Compound, Space group, Method, Result
Ca2UHfN4, "P2/m, #10", DFT (r2SCAN), "sizes of spin moments (with spin-orbit coupling, U) 1.18 μB; net spin moment (with spin-orbit coupling) 1.65 μB per formula unit"
Ca2MnNpO6, "R-3, #148", r2SCAN+U, "sizes of spin moments (with spin-orbit coupling, Mn) 4.05 μB; sizes of spin moments (with spin-orbit coupling, Np) 1.28 μB; net spin moment (with spin-orbit coupling) 5.92 μB per formula unit"
Ba3ZnW2O9, "C2, #5", r2SCAN+U, "sizes of spin moments (with spin-orbit coupling, W) 0.38 μB"
NiRu4Ir5, "P4/mmm, #123", DFT (r2SCAN), "sizes of spin moments (with spin-orbit coupling, Ni) 0.52 μB; net spin moment (with spin-orbit coupling) 0.62 μB per formula unit"
Ra2Cu2VF12, "P-1, #2", r2SCAN+U, "sizes of spin moments (with spin-orbit coupling, Cu) 0.76 μB; sizes of spin moments (with spin-orbit coupling, V) 0.79 μB"
NaOsCl6, "R-3, #148", r2SCAN+rVV10, "sizes of spin moments (with spin-orbit coupling, Os) 1.53 μB"
YbCoC2, Amm2, DFT (r2SCAN), "sizes of spin moments (with spin-orbit coupling, Yb) 0.38 μB; sizes of spin moments (with spin-orbit coupling, Co) 0.46 μB; net spin moment (with spin-orbit coupling) 0.81 μB per formula unit"
Rb3Pb2NiF9, P-3m1, r2SCAN+U, "sizes of spin moments (with spin-orbit coupling, Ni) 1.74 μB"